Calculated properties

ωB97M-V//ωB97X-D3(BJ) run on gas-phase dissociation Pt(vtms)(CO)2⁻ → Pt(CO)2⁻ + SiMe3(vinyl), vtms: vinyltrimethylsilane (remark: not checked against measurements) finished: dissociation energy at 0 K = 0.93 eV
ωB97M-V//ωB97X-D3(BJ) run on gas-phase dissociation V(NtBu)Cl3⁺ → V(NtBu)Cl2⁺ + Cl (remark: not checked against measurements; the ion is at best metastable) finished: dissociation energy at 0 K = 2.26 eV
ωB97M-V//ωB97X-D3(BJ) run on the gas-phase dissociation Zr(NMe2)2⁺ → Zr(NMe2) + NMe2⁺ (rearranged) (remark: not checked against measurements; a ground state's spin is unsure) finished: dissociation energy at 0 K = 4.02 eV
ωB97M-V//ωB97X-D3(BJ) run on the gas-phase dissociation SbMe2(NiPr2)⁻ → SbMe2⁻ + NiPr2 (remark: not checked against measurements; the ion is at best metastable) finished: dissociation energy at 0 K = 0.73 eV
ωB97M-V//ωB97X-D3(BJ) run on gas-phase dissociation Hf(NMe2)2⁺ → Hf(NMe2) + NMe2⁺ (rearranged) (remark: not checked against measurements) finished: dissociation energy at 0 K = 3.77 eV
ωB97M-V//ωB97X-D3(BJ) run on the gas-phase dissociation SbCl2(OtBu)⁺ → SbCl2⁺ + OtBu (remark: not checked against measurements; the ion is at best metastable) finished: dissociation energy at 0 K = 2.06 eV
ωB97M-V//ωB97X-D3(BJ) run on gas-phase dissociation Ti(NMe2)3(O2CH)⁻ → Ti(NMe2)2(O2CH)⁻ + NMe2 (remark: not checked against measurements; a ground state's spin is unsure) finished: dissociation energy at 0 K = 3.51 eV
ωB97M-V//ωB97X-D3(BJ) run on gas-phase dissociation MoO2(NH2)(iPr-amd)⁻ → MoO(NH2)(iPr-amd) + O⁻, iPr-amd: N,N'-diisopropylacetamidinato (remark: not checked against measurements; far from the other functionals) finished: dissociation energy at 0 K = 5.07 eV
ωB97M-V//ωB97X-D3(BJ) run on gas-phase dissociation Co(CO)(NO)(NMe3)⁺ → Co(NO)(NMe3) + CO⁺ (remark: not checked against measurements; spin-contaminated) finished: dissociation energy at 0 K = 9.06 eV
ωB97M-V//ωB97X-D3(BJ) run on gas-phase dissociation CrCp(CO)(NO)⁻ → Cr(CO)(NO) + Cp⁻ (remark: not checked against measurements; spin-contaminated) finished: dissociation energy at 0 K = 2.84 eV
ωB97M-V//ωB97X-D3(BJ) run on the gas-phase dissociation MnCp(CO)2(N2)⁻ (in loosely held pieces) → MnCp(CO)2⁻ + N2 (remark: not checked against measurements; the double hybrid and the other functionals disagree) finished: dissociation energy at 0 K = 0.07 eV
ωB97M-V//ωB97X-D3(BJ) run on the gas-phase dissociation NbCl5(OMe2)⁺ → NbCl5⁺ + Me2O (remark: not checked against measurements) finished: dissociation energy at 0 K = 1.44 eV
ωB97M-V//ωB97X-D3(BJ) run on gas-phase dissociation Ti(OMe)4(SMe2)⁻ → Ti(OMe)4⁻ + Me2S (remark: not checked against measurements) finished: dissociation energy at 0 K = 0.43 eV
ωB97M-V//ωB97X-D3(BJ) run on gas-phase dissociation NbCl5(py)⁻ → NbCl4(py) + Cl⁻, py: pyridine (remark: not checked against measurements) finished: dissociation energy at 0 K = 2.27 eV
ωB97M-V//ωB97X-D3(BJ) run on gas-phase dissociation YCl3(NMe3)⁻ → YCl2(NMe3)⁻ + Cl (remark: not checked against measurements) finished: dissociation energy at 0 K = 5.45 eV
ωB97M-V//ωB97X-D3(BJ) run on gas-phase dissociation CuCl(NH3)⁻ → Cu(NH3)⁻ (as loosely held pieces) + Cl (remark: not checked against measurements) finished: dissociation energy at 0 K = 4.41 eV